Computed values

Zr5Zn [P-62m]; HISS; bulk modulus 97 GPa
Pb2AlTaO6 [R-3]; MACE-MPA-0 (machine-learned potential); bulk modulus 166 GPa
CsAgAu2Se2 (cesium silver gold selenide) [C2/m, no. 12]; DFT-PBEsol; bulk modulus 12 GPa
Sr2PdCuAs2 (strontium palladium copper arsenide) [P-6m2, no. 187]; PET-MAD-S 1.6 (machine-learned potential); bulk modulus 64 GPa